Task: estimate the DFT (PBEsol) result for Fe2 O7 P2 (C2/m, monoclinic).
Answer: average P-site bond length (4 nearest neighbors) 1.543 Å

Task: estimate the r2SCAN meta-GGA result for Al1 Ga1 In1 P3 (Cm, monoclinic).
Answer: average P-site bond length (4 nearest neighbors) 2.431 Å